Relaxed structures from a DFT study of interstitial Li at the As core of the 90° Shockley partial in BAs (F-43m)

They can include metastable forms and reference structures, such as a clean host or a free molecule. Learned potentials proposed many of the starting structures, and made any amorphous part.

The defect in the dipole's cell (As288B288Li, charge -2, net moment 1 μB), relaxed in r2SCAN:
577
Lattice="16.5858 -16.6472 0.0114 18.557 16.6472 -0.0169 0 0 13.5337" pbc="T T T"
As 17.339 -14.205 0.036
B 19.247 -13.493 0.032
As 13.29 -11.449 0.022
As 19.157 -11.422 0.022
B 15.241 -10.739 0.024
B 21.072 -10.699 0.014
As 9.281 -8.687 0.016
As 15.204 -8.658 0.018
As 21.042 -8.646 0.01
B 11.255 -7.969 0.004
B 17.161 -7.965 0.017
As 17.178 -5.889 0.016
As 22.986 -5.913 0
B 24.929 -5.26 0.012
B 7.256 -5.173 0.012
B 13.261 -5.177 0.012
B 19.139 -5.2 0.012
As 24.962 -3.215 0.009
As 30.647 -3.213 0.009
As 7.191 -3.08 0.007
As 13.338 -3.09 0.013
As 19.218 -3.127 0.014
B 26.907 -2.629 0.047
B 3.22 -2.429 0.033
B 15.351 -2.417 0.014
B 21.183 -2.443 0.005
As 21.341 -0.367 0.007
As 32.365 -0.374 0.02
As 15.563 -0.341 0.027
B 17.545 0.349 0.013
B 30.413 0.288 0.032
As 17.78 2.423 0.013
As 30.006 2.359 0.027
As 6.493 2.491 0.011
As 12.059 2.555 0.026
B 25.823 3.037 -0.002
B 19.769 3.118 0.01
B 31.945 3.121 0.02
B 13.994 3.179 0.011
As 25.841 5.135 -0.006
As 14.073 5.228 0.007
As 19.88 5.194 0.009
B 27.843 5.834 0.002
B 16.016 5.906 0.007
B 21.864 5.877 0.008
As 16.05 7.966 0.007
As 21.901 7.962 0.007
B 12.194 8.638 0.002
B 17.992 8.662 0.006
B 23.872 8.651 0.007
As 12.188 10.675 0.007
As 17.977 10.733 0.007
As 23.858 10.749 0.004
B 14.108 11.381 -0.001
B 19.915 11.433 0.007
As 19.843 13.509 0.012
B 15.95 14.181 0.008
As 3.006 -0.337 0.081
B 1.016 0.355 0.057
B 6.745 0.395 0.083
As 27.234 -0.654 0.241
B 11.598 0.571 0.301
B 9.947 0.567 0.996
As 9.325 2.544 1.529
As 10.302 -3.008 1.594
B 7.363 5.973 1.644
As 14.417 -14.219 1.724
B 16.341 -13.501 1.724
As 16.241 -11.429 1.715
As 22.042 -11.393 1.696
B 12.259 -10.788 1.712
B 18.175 -10.729 1.712
As 12.236 -8.677 1.703
As 18.139 -8.658 1.707
As 23.932 -8.644 1.678
B 8.289 -7.97 1.709
B 14.211 -7.971 1.711
B 20.079 -7.959 1.703
B 25.874 -7.997 1.692
As 25.873 -5.97 1.697
As 14.228 -5.877 1.71
As 20.095 -5.894 1.702
As 8.29 -5.843 1.699
B 27.811 -5.333 1.725
B 16.209 -5.195 1.709
B 22.044 -5.214 1.695
B 10.279 -5.128 1.652
As 27.814 -3.316 1.748
As 4.247 -3.104 1.725
As 16.289 -3.115 1.714
As 22.109 -3.148 1.696
B 29.708 -2.566 1.709
B 24.065 -2.495 1.698
B 6.202 -2.366 1.735
B 12.383 -2.355 1.686
B 18.275 -2.427 1.708
As 29.477 -0.534 1.663
As 18.448 -0.351 1.717
As 24.191 -0.413 1.68
B 20.428 0.338 1.704
B 33.254 0.343 1.716
B 14.685 0.364 1.73
As 26.748 2.3 1.731
As 14.891 2.44 1.705
As 20.711 2.409 1.706
As 3.645 2.456 1.716
B 28.888 2.969 1.704
B 16.853 3.127 1.706
B 22.744 3.089 1.721
B 5.52 3.198 1.694
B 11.174 3.309 1.686
As 28.831 5.107 1.697
As 16.958 5.199 1.7
As 22.843 5.173 1.703
As 11.202 5.313 1.691
B 24.852 5.827 1.706
B 13.14 5.937 1.695
B 18.921 5.894 1.7
As 24.874 7.949 1.697
As 13.159 7.973 1.697
As 18.962 7.969 1.699
B 15.089 8.66 1.698
B 20.921 8.664 1.699
As 15.073 10.715 1.699
As 20.909 10.747 1.7
B 16.996 11.422 1.699
B 22.864 11.455 1.699
As 16.924 13.489 1.7
B 18.836 14.2 1.702
As 18.633 16.292 1.715
As 12.722 -0.283 1.771
B 26.208 0.243 1.779
B 3.975 0.376 1.782
As 6.039 -0.265 1.877
As 9.842 -0.237 3.031
B 9.403 -2.3 3.294
B 8.349 3.281 3.252
As 8.33 5.303 3.314
As 17.337 -14.205 3.417
B 19.245 -13.49 3.415
As 13.287 -11.453 3.404
As 19.154 -11.424 3.404
B 15.239 -10.743 3.404
B 21.073 -10.716 3.395
As 9.278 -8.69 3.398
As 15.204 -8.662 3.4
As 21.039 -8.659 3.392
B 11.248 -7.959 3.389
B 17.162 -7.968 3.399
B 22.97 -7.973 3.376
As 17.18 -5.892 3.397
As 22.974 -5.931 3.385
As 11.255 -5.839 3.372
B 24.914 -5.299 3.383
B 13.249 -5.162 3.402
B 19.141 -5.2 3.394
B 7.309 -5.114 3.401
As 24.934 -3.273 3.388
As 30.643 -3.203 3.415
As 13.305 -3.066 3.412
As 19.223 -3.128 3.394
As 7.298 -2.976 3.397
B 26.851 -2.61 3.427
B 3.201 -2.433 3.409
B 15.333 -2.409 3.41
B 21.187 -2.442 3.39
As 21.354 -0.367 3.389
As 32.322 -0.377 3.393
As 2.977 -0.34 3.429
B 23.323 0.288 3.389
B 30.333 0.3 3.386
B 1 0.355 3.414
B 11.784 0.396 3.446
B 17.533 0.351 3.424
As 17.78 2.425 3.401
As 23.706 2.351 3.414
As 29.986 2.367 3.39
As 12.021 2.483 3.374
As 6.471 2.559 3.399
B 25.806 2.992 3.439
B 13.97 3.142 3.393
B 19.77 3.12 3.397
B 31.935 3.116 3.39
As 25.84 5.114 3.413
As 14.06 5.208 3.387
As 19.884 5.197 3.392
B 27.838 5.829 3.393
B 16.008 5.894 3.391
B 21.87 5.884 3.392
B 10.249 5.973 3.375
As 10.251 7.997 3.383
As 16.044 7.959 3.389
As 21.909 7.973 3.389
B 12.197 8.638 3.392
B 17.987 8.658 3.391
B 23.888 8.67 3.387
As 12.191 10.668 3.401
As 17.971 10.73 3.391
As 23.886 10.782 3.385
B 14.105 11.389 3.398
B 19.908 11.429 3.391
As 19.832 13.504 3.392
B 15.946 14.183 3.393
As 15.535 -0.334 3.45
As 26.647 -0.598 3.57
B 6.928 0.564 3.7
B 8.57 0.559 4.407
As 9.187 2.525 4.93
As 10.289 -3.009 5.045
As 24.277 -0.525 5.007
B 7.37 5.96 5.031
As 14.399 -14.223 5.107
B 16.33 -13.509 5.107
As 16.235 -11.434 5.099
As 22.039 -11.386 5.094
B 12.279 -10.756 5.093
B 18.171 -10.734 5.096
As 12.251 -8.661 5.083
As 18.134 -8.663 5.091
As 23.935 -8.647 5.064
B 8.287 -7.974 5.091
B 14.219 -7.963 5.09
B 20.074 -7.967 5.085
B 25.873 -7.981 5.081
As 25.87 -5.951 5.086
As 8.289 -5.85 5.088
As 14.236 -5.875 5.088
As 20.088 -5.905 5.085
B 27.809 -5.305 5.096
B 16.217 -5.194 5.089
B 22.03 -5.23 5.078
B 10.273 -5.129 5.07
As 27.795 -3.274 5.108
As 22.093 -3.176 5.08
As 4.227 -3.123 5.091
As 16.302 -3.117 5.091
B 24.031 -2.546 5.072
B 29.66 -2.5 5.092
B 6.16 -2.37 5.088
B 18.288 -2.425 5.088
B 12.333 -2.349 5.125
As 18.481 -0.351 5.097
As 29.492 -0.406 5.092
B 20.458 0.343 5.084
B 33.237 0.341 5.099
B 3.853 0.372 5.131
As 26.976 2.328 5.108
As 14.875 2.44 5.095
As 20.719 2.414 5.086
As 3.641 2.462 5.096
B 16.847 3.123 5.089
B 22.74 3.093 5.085
B 28.951 3.073 5.092
B 5.523 3.217 5.096
B 11.125 3.18 5.061
As 11.173 5.24 5.063
As 16.956 5.198 5.084
As 22.841 5.176 5.082
As 28.877 5.161 5.083
B 13.12 5.9 5.077
B 18.92 5.89 5.083
B 24.842 5.85 5.085
As 13.148 7.947 5.079
As 18.961 7.966 5.082
As 24.87 7.958 5.08
B 15.083 8.644 5.081
B 20.92 8.658 5.082
As 15.072 10.702 5.083
As 20.905 10.74 5.08
B 16.993 11.421 5.083
B 22.857 11.442 5.078
As 16.925 13.494 5.086
B 18.841 14.201 5.087
As 18.642 16.294 5.095
As 5.803 -0.286 5.178
As 12.487 -0.259 5.247
B 27.514 0.288 5.157
B 14.563 0.371 5.152
As 8.676 -0.266 6.41
B 9.135 -2.33 6.669
B 23.402 0.291 6.732
As 23.725 2.357 6.749
B 8.345 3.261 6.664
As 8.321 5.289 6.718
As 17.337 -14.205 6.801
B 19.246 -13.494 6.798
As 13.285 -11.451 6.789
As 19.156 -11.423 6.788
B 15.238 -10.741 6.791
B 21.07 -10.701 6.781
As 9.28 -8.689 6.784
As 15.203 -8.658 6.785
As 21.04 -8.649 6.777
B 11.254 -7.969 6.771
B 17.161 -7.965 6.784
B 22.973 -7.963 6.76
As 11.269 -5.86 6.754
As 17.18 -5.889 6.783
As 22.982 -5.918 6.768
B 24.921 -5.269 6.779
B 7.257 -5.173 6.779
B 13.261 -5.177 6.779
B 19.142 -5.198 6.779
As 24.954 -3.229 6.776
As 30.635 -3.201 6.777
As 7.191 -3.08 6.774
As 13.339 -3.09 6.78
As 19.225 -3.125 6.781
B 26.881 -2.603 6.804
B 3.219 -2.429 6.798
B 15.352 -2.416 6.781
B 21.194 -2.44 6.773
As 21.395 -0.367 6.758
As 32.324 -0.374 6.798
As 3.003 -0.337 6.844
As 15.565 -0.341 6.794
B 17.548 0.349 6.78
B 30.35 0.288 6.808
B 1.011 0.355 6.819
B 6.745 0.394 6.85
As 17.784 2.423 6.78
As 29.986 2.36 6.793
As 6.493 2.49 6.778
As 12.058 2.555 6.793
B 25.811 3.003 6.756
B 19.774 3.117 6.778
B 31.932 3.117 6.787
B 13.993 3.179 6.778
As 25.842 5.12 6.761
As 14.072 5.228 6.774
As 19.883 5.192 6.775
B 27.837 5.833 6.77
B 16.015 5.907 6.774
B 21.867 5.874 6.775
B 10.247 5.953 6.751
As 10.25 7.985 6.756
As 16.05 7.967 6.774
As 21.902 7.96 6.774
B 12.194 8.634 6.766
B 17.991 8.664 6.773
B 23.873 8.651 6.773
As 12.186 10.668 6.77
As 17.976 10.734 6.774
As 23.859 10.748 6.771
B 14.101 11.389 6.766
B 19.915 11.434 6.774
As 19.842 13.509 6.778
B 15.94 14.185 6.775
As 27.049 -0.59 6.909
B 11.597 0.571 7.068
B 9.947 0.567 7.764
As 9.324 2.544 8.296
As 23.931 -8.642 8.446
B 10.279 -5.127 8.419
As 10.302 -3.008 8.36
B 7.362 5.974 8.412
As 14.417 -14.219 8.487
B 16.34 -13.501 8.489
As 16.241 -11.429 8.481
As 22.042 -11.393 8.463
B 12.256 -10.789 8.479
B 18.176 -10.728 8.478
As 12.236 -8.677 8.47
As 18.14 -8.656 8.474
B 8.289 -7.97 8.475
B 14.211 -7.971 8.477
B 20.081 -7.956 8.47
B 25.872 -7.994 8.461
As 25.871 -5.965 8.466
As 14.228 -5.877 8.477
As 20.099 -5.891 8.47
As 8.29 -5.843 8.466
B 27.81 -5.338 8.478
B 16.211 -5.194 8.476
B 22.048 -5.208 8.463
As 27.811 -3.325 8.483
As 4.247 -3.104 8.491
As 16.292 -3.114 8.48
As 22.12 -3.141 8.466
B 29.694 -2.561 8.481
B 24.075 -2.48 8.466
B 6.202 -2.366 8.502
B 12.383 -2.355 8.453
B 18.28 -2.426 8.474
As 29.421 -0.53 8.499
As 18.463 -0.351 8.474
As 24.234 -0.402 8.462
As 12.722 -0.283 8.537
B 20.453 0.337 8.459
B 26.186 0.274 8.501
B 33.254 0.343 8.476
B 3.975 0.376 8.546
B 14.685 0.364 8.496
As 26.731 2.297 8.472
As 14.891 2.44 8.471
As 20.729 2.407 8.464
As 3.645 2.456 8.482
B 28.872 2.963 8.472
B 16.852 3.127 8.47
B 22.768 3.075 8.462
B 5.52 3.198 8.46
B 11.174 3.31 8.453
As 28.829 5.104 8.465
As 16.959 5.199 8.466
As 22.85 5.164 8.463
As 11.201 5.313 8.459
B 24.854 5.828 8.466
B 13.14 5.938 8.462
B 18.921 5.894 8.465
As 24.875 7.948 8.463
As 13.158 7.973 8.463
As 18.962 7.969 8.465
B 15.089 8.662 8.463
B 20.921 8.664 8.463
As 15.072 10.717 8.464
As 20.909 10.747 8.466
B 16.995 11.423 8.464
B 22.864 11.455 8.465
As 16.923 13.491 8.464
B 18.835 14.201 8.466
As 18.632 16.293 8.475
As 6.039 -0.265 8.642
As 9.842 -0.237 9.798
B 8.349 3.282 10.019
B 22.976 -7.962 10.144
As 11.255 -5.838 10.139
B 9.403 -2.3 10.061
As 27.107 -0.587 10.09
B 30.388 0.288 10.141
As 30 2.358 10.148
As 12.021 2.483 10.141
As 8.33 5.304 10.081
B 21.87 5.883 10.15
B 10.25 5.975 10.143
As 10.251 7.999 10.15
As 17.339 -14.204 10.182
B 19.247 -13.488 10.181
As 13.289 -11.452 10.169
As 19.156 -11.421 10.17
B 15.241 -10.742 10.171
B 21.075 -10.712 10.162
As 9.279 -8.69 10.165
As 15.206 -8.661 10.167
As 21.044 -8.653 10.159
B 11.249 -7.958 10.156
B 17.163 -7.966 10.165
As 17.182 -5.891 10.164
As 22.985 -5.915 10.154
B 24.927 -5.265 10.153
B 13.25 -5.162 10.169
B 19.142 -5.198 10.162
B 7.308 -5.113 10.167
As 24.96 -3.223 10.159
As 30.646 -3.204 10.177
As 13.305 -3.065 10.178
As 19.227 -3.125 10.161
As 7.298 -2.975 10.164
B 26.892 -2.598 10.17
B 3.201 -2.433 10.175
B 15.334 -2.409 10.175
B 21.191 -2.439 10.158
As 21.362 -0.364 10.151
As 32.353 -0.372 10.166
As 2.979 -0.34 10.192
As 15.538 -0.334 10.213
B 23.326 0.286 10.161
B 1.005 0.355 10.175
B 11.784 0.396 10.212
B 17.539 0.351 10.183
As 23.707 2.349 10.177
As 17.782 2.425 10.162
As 6.47 2.56 10.166
B 25.805 2.997 10.184
B 13.97 3.143 10.159
B 19.771 3.118 10.152
B 31.941 3.118 10.154
As 25.84 5.117 10.176
As 14.06 5.208 10.154
As 19.885 5.196 10.154
B 27.838 5.829 10.159
B 16.008 5.893 10.156
As 16.045 7.958 10.154
As 21.909 7.973 10.152
B 12.197 8.64 10.157
B 17.987 8.658 10.156
B 23.888 8.67 10.152
As 12.192 10.671 10.161
As 17.972 10.729 10.156
As 23.886 10.782 10.152
B 14.107 11.388 10.163
B 19.909 11.429 10.156
As 19.832 13.504 10.157
B 15.95 14.185 10.158
B 6.927 0.564 10.467
B 8.57 0.56 11.174
As 9.188 2.525 11.697
As 12.252 -8.66 11.849
As 23.938 -8.643 11.83
B 25.874 -7.975 11.847
B 22.031 -5.224 11.846
B 10.273 -5.129 11.836
As 22.099 -3.172 11.849
As 10.289 -3.008 11.811
B 24.033 -2.522 11.848
As 24.249 -0.504 11.8
B 20.448 0.343 11.844
As 27.005 2.341 11.833
As 20.705 2.415 11.846
B 22.719 3.105 11.831
B 11.125 3.18 11.828
As 11.174 5.24 11.829
As 16.957 5.198 11.85
As 22.835 5.183 11.844
As 28.882 5.16 11.847
B 13.12 5.902 11.845
B 18.921 5.889 11.848
B 24.839 5.85 11.846
B 7.371 5.963 11.798
As 13.147 7.95 11.846
As 18.961 7.965 11.847
As 24.869 7.959 11.846
B 15.085 8.642 11.847
B 20.92 8.658 11.846
As 15.075 10.698 11.847
As 20.905 10.739 11.846
B 16.996 11.419 11.849
B 22.857 11.442 11.844
As 14.408 -14.223 11.872
B 16.336 -13.506 11.873
As 16.238 -11.432 11.865
As 22.04 -11.384 11.861
B 12.284 -10.755 11.859
B 18.173 -10.732 11.863
As 18.136 -8.661 11.858
B 8.287 -7.974 11.857
B 14.22 -7.962 11.856
B 20.075 -7.965 11.852
As 14.236 -5.875 11.854
As 20.09 -5.903 11.852
As 25.876 -5.942 11.851
As 8.289 -5.85 11.855
B 27.817 -5.303 11.86
B 16.216 -5.194 11.855
As 27.813 -3.273 11.865
As 4.226 -3.122 11.858
As 16.3 -3.118 11.857
B 29.682 -2.506 11.861
B 6.16 -2.37 11.854
B 18.286 -2.426 11.853
B 12.333 -2.349 11.891
As 18.475 -0.35 11.859
As 29.554 -0.404 11.859
As 5.802 -0.286 11.945
B 27.53 0.25 11.901
B 33.271 0.342 11.862
B 3.852 0.372 11.898
B 14.566 0.37 11.917
As 14.876 2.44 11.86
As 3.641 2.462 11.863
B 16.848 3.123 11.853
B 28.981 3.069 11.856
B 5.523 3.218 11.863
As 16.929 13.491 11.85
B 18.845 14.201 11.853
As 18.66 16.295 11.862
As 12.489 -0.259 12.013
As 8.676 -0.266 13.177
Li 25.521 0.859 13.202
B 9.135 -2.33 13.436
B 8.346 3.261 13.43
B 22.976 -7.959 13.526
As 11.269 -5.86 13.521
B 23.302 0.276 13.489
As 23.642 2.391 13.524
As 8.322 5.289 13.484
B 10.248 5.954 13.517
As 10.251 7.986 13.521
